Q: What does PBE give for InScGa2N4 (R3m, no. 160)?
A: The formation energy from the elements is -0.33 eV/atom.

Q: What does WC give for a nanosheet of ZrSeTe (in-plane uniaxial ε = +2%, ⊥ shortest lattice translation, other dimensions kept constant) (remark: doubtful)?
A: The vacuum work function is 4.89 eV.

Task: estimate the MACE-MPA-0 (machine-learned potential) result for NiPtRu2Ge4 (Pm, no. 6) (-1% uniaxial strain parallel to [100]).
Answer: energy difference ΔE with respect to the unstrained lattice 0.520 meV/atom and uniaxial stress (tension positive) -1.086 GPa

Task: estimate the r2SCAN result for IrSc3C4 (Immm, no. 71).
Answer: computed energy band gap 0.00 eV